Simulation summary

With BEEF-vdW, we obtain for a (0001) film of TaNi3 (about 13 Å thick, with Co for the outermost Ni) a density of states within about 0.2 eV of the Fermi energy of 0.785 states/eV per atom, a spin polarisation in the vicinity of the Fermi level of -39.95 % and a largest local spin magnetic moment μ_spin of 0.393 μB.